First-principles data

An O atom (bonded to 2 In and 2 Zn; 3.73 Å from the defect) at interstitial H (charge -1; as a hydroxyl; nearest metals Zn at 2.5 Å, Zn at 2.8 Å, In at 2.8 Å, In at 2.8 Å and Zn at 2.8 Å) in amorphous In-Ga-Zn oxide (In:Ga:Zn = 5:1:3) was studied in HSE06 on r2SCAN geometries (remark: such values missed their lab check; a learned potential made the glass; it may ionize in a larger cell; metals trap two of the electrons, and in HSE06 such forms are almost never as stable as charge +1; includes a lasting rearrangement of the glass), where its quadrupole coupling C_Q of ¹⁷O equals -2.50 MHz.
Within HSE06-D3(BJ)//r2SCAN+rVV10, the etch step (*Ge)GeH2F + HCl(g) → *GeH + GeH2ClF(g) (HCl breaking the last Ge-Ge back bond) on hydrogen-terminated germanium (111) with one Ge-H bond per top-layer atom (supercell cross-section 1.25 nm²) (remark: not checked against measurements) is found to have an adsorption energy before reaction (negative if bound) of -0.35 eV, a reaction energy (from the separated reactants to the separated products) of 0.00 eV, a reaction energy (from the separated reactants to the adsorbed products, before desorption) of -0.28 eV and a desorption energy of the gaseous product of 0.28 eV.
A Ga atom (bonded to 4 O; 3.32 Å from the defect) at interstitial H (charge +1; as a hydroxyl; nearest metals Ga at 2.3 Å, Ga at 2.3 Å, Ga at 2.5 Å, Ga at 3.3 Å and Ga at 3.3 Å) in amorphous gallium zinc oxide with an atomic Ga:Zn ratio of 5:1 was studied in DFT (r2SCAN) (remark: such values missed their lab check; a learned potential made the glass), where its quadrupole coupling C_Q of ⁷¹Ga equals 37.0 MHz and its field-gradient asymmetry η equals 0.25.
Within r2SCAN+rVV10, the band of the bend of CH bonded to two C and Ru (mixed with the C-C stretch of CH bonded to two C and Ru; the highest in wavenumber of 3 such; 2 modes per cell) at the reacting site before the step O-Ru(EtCp)* + N2H4 → O-Ru(NHNH2)* + EtCpH (earlier: Ru(EtCp)(dmpd) binds at O-H and loses dmpd as Hdmpd; dmpd = 2,4-dimethylpentadienyl) on SiO2(101) (α-cristobalite, 4.9 single silanols/nm²) (supercell cross-section 1.6 nm²) (remark: not checked against measurements) is found to have an infrared intensity (per cell, field normal to the surface) of 1.2 km/mol.
Interstitial Ir (Ir_i) in gallium arsenide (minimum-energy configuration at every charge state) was studied in DFT (r2SCAN), where its relaxation volume (charge -1, Fermi level at the valence band top) equals 18.3 Å³, its relaxation volume (charge -1, Fermi level at the conduction band bottom) equals 0.5 Å³, its slope of the formation energy with tensile biaxial strain in the (001) plane (charge -1, Fermi level at the valence band top, minimum over orientations) equals -110 meV/%, its slope of the formation energy with tensile biaxial strain in the (001) plane (charge -1, Fermi level at the valence band top, maximum over orientations) equals -65 meV/%, its slope of the formation energy with tensile strain under uniaxial stress along [110] (charge -1, Fermi level at the valence band top, minimum over orientations) equals -61 meV/% and its slope of the formation energy with tensile strain under uniaxial stress along [110] (charge -1, Fermi level at the valence band top, maximum over orientations) equals -32 meV/%.
the reaction AlH(CH3)2Cl* + RuCl(CO)3* → Al(CH3)2Cl* + RuHCl(CO)3* on the Al/Ru-terminated RuAl(110) surface was studied in harmonic transition-state theory on rev-vdW-DF2 (remark: this method missed its lab check on barriers; the path's real top is probably higher; only an estimate, as no saddle converged), where its log10 of the forward rate constant in s⁻¹ (200 °C, per site at unit coverages) equals -6.2, its log10 of the forward rate constant in s⁻¹ (300 °C, per site at unit coverages) equals -2.7, its log10 of the forward rate constant in s⁻¹ (400 °C, per site at unit coverages) equals -0.2 and its log10 of the backward rate constant in s⁻¹ (300 °C, per site at unit coverages) equals -2.1.
Within BEEF-vdW on rescaled rev-vdW-DF2 geometries, subsurface interstitial N under the Rh(100) surface (the most weakly bound atom of an adsorbed layer of 10.4 N atoms/nm² (6 per cell), with the others left on the surface, most stable site up to 2.15 Å deep) (remark: the same calculation in rev-vdW-DF2 missed its lab check on pure metals; a whole plane shifted sideways, so it may depend on the slab's size; metastable, as a structure with one of the layer's atoms under the surface lies lower; reference state: metastable, as a structure with two adatoms bonded lies lower) is found to have an energy relative to N on the surface of 0.27 eV.
Within BEEF-vdW on rev-vdW-DF2 geometries, an ordered monolayer of the phosphonic acid C4H11O3P (R-PO(OH)2 → RPO3H* + H*, R = butyl, H* on a surface anion) on bare β-Ga2O3(010) (4.37 molecules per nm², 3 per cell) (remark: not checked against measurements; the uncoated surface has a lower, rebuilt form; protons moved, so the layer isn't quite the equation's product) is found to have a reaction energy per molecule (from the uncoated surface and the gas, negative if favourable) of -2.93 eV.
Within r2SCAN with half a core hole, an O atom (neighbours Zn at 1.86 Å (which has 4 O), Zn at 2.01 Å (5 O), In at 2.12 Å (5 O), In at 2.27 Å (5 O); 2.72 Å from the defect) at an O vacancy (charge 0; the missing O was bonded to 2 In and 2 Zn; nearest metals In at 1.6 Å, Zn at 1.9 Å, In at 2.2 Å, Zn at 2.7 Å and In at 3.8 Å) in amorphous indium zinc oxide with an atomic In:Zn ratio of 5:1 (smeared by 1 eV, energy axis anchored to the peak position measured for ZnO) (remark: such values missed their lab check; a learned potential made the glass; it may ionize in a larger cell) is found to have an onset of the O K-edge absorption (where the cross-section reaches 0.25 Mb) of 531.60 eV, a centroid of the O K-edge absorption (over 528 to 548 eV) of 538.76 eV, a peak energy of the O K-edge absorption (1st of 3 peaks) of 534.4 eV, a peak energy of the O K-edge absorption (2nd of 3 peaks) of 538.4 eV and a peak energy of the O K-edge absorption (3rd of 3 peaks) of 541.3 eV.
Within r2SCAN+rVV10, layered hexagonal (held flat) Al0.75Sc0.25N with Si on 6.25% of the cation sites and compensating vacancies on 2.08% of the cation sites (clamped to the wurtzite phase's (0001) plane at +1% biaxial strain, one quasi-random Al32Sc12Si3N48 cell) is found to have an effective coordination number of N of 3.6 and a mean bond length of N of 1.893 Å.
Within ωB97M-V/SMD//B3LYP-D4, intermediate IM2 in the Si-O bond-breaking reaction of HF2⁻(aq) with the SiO2 model cluster Si(OH)3-OSi(OSiH3)3 (3 further explicit waters, etchant at 1 mol/L, associative path; at this point: adduct) is found to have a Si-O Wiberg bond order (bond to the leaving group) of 0.31, an intrinsic atomic orbital charge on the central Si of 1.92 e, an intrinsic atomic orbital charge on the leaving O of -0.88 e and a Si-F Wiberg bond order (new bond) of 0.52.
Within r2SCAN ΔSCF on r2SCAN+rVV10 geometries, a C atom (in C7H9Mn; bonded to 2 H and 2 C) of the adsorbed product of the step Si-H* + Mn(EtCp)2 → Si-Mn(EtCp)* + EtCpH on 2×1-reconstructed Si(100) slab with both atoms of every dimer singly H-terminated (adsorbed at an areal density of 0.85/nm²) (remark: its lab check passed, but had no case like this; the product may have lower forms) is found to have a core-level C 1s binding energy (from the vacuum level of the adsorbate-free surface, calibrated to one measured line) of 290.03 eV.
Within PBEsol on HSE06 geometries, Al on Hf's site next to Ta on Hf's site in HfZrO4 (Pc) (polar orthorhombic phase, Hf and Zr in alternate (001) planes, charge +1, spin 1/2, about C1 symmetry, nucleus: O with 1 Al at 1.96 Å, 1 Hf at 2.05 Å and 1 Zr at 2.19 Å, 2.41 Å from the atom with the most spin) is found to have an isotropic ¹⁷O hyperfine coupling a of -22.6 MHz, an axial ¹⁷O hyperfine coupling b (A∥ = a + 2b) of -33.1 MHz, a quadrupole coupling eQVzz/h of ¹⁷O of -2.51 MHz and a net spin on the atom (in its Voronoi cell) of 0.213 electrons.
Within hybrid DFT (HSE06), Al on Si's site next to C on Si's site in 4H-SiC (P63mc) (4H polytype, charge 0, spin 1/2, on the quasi-cubic site of Si and the quasi-cubic site of Si, about C1 symmetry, nucleus: Al with 4 C at 1.95 to 2.16 Å, part of the defect, 2.16 Å from the atom with the most spin) (remark: the isotropic part lacks core polarization) is found to have an isotropic ²⁷Al hyperfine coupling a of -46.8 MHz and an axial ²⁷Al hyperfine coupling b (A∥ = a + 2b) of 12.1 MHz.
An O atom (bonded to 3 Ga; 2.96 Å from the defect) at an O vacancy (charge +2; the missing O was bonded to 3 Ga; nearest metals Ga at 1.8 Å, Ga at 2.3 Å, Ga at 2.4 Å, Ga at 2.5 Å and In at 3.5 Å) in amorphous indium gallium oxide with an atomic In:Ga ratio of 1:5 was studied in DFT (r2SCAN) (remark: such values missed their lab check; a learned potential made the glass), where its quadrupole coupling C_Q of ¹⁷O equals 6.05 MHz and its field-gradient asymmetry η equals 0.53.
Within RPBE//r2SCAN+rVV10, the ligand transfer F* + BCl3 → Cl* + BFCl2, which hands Cl to a top Zn atom (originally bonded to 4 F and 1 O; already with 1 Cl in place of as many F) on (10-10) surface of fluorinated wurtzite-type ZnO, 11.9 F atoms/nm² (1.34 nm^2 surface supercell) (remark: not checked against measurements; the surface is metastable, as it has a lower form) is found to have an energy of the most strongly bound state found (relative to the separated reactants) of -0.62 eV and a reaction energy (from the most strongly bound state found to the separated products) of -0.22 eV.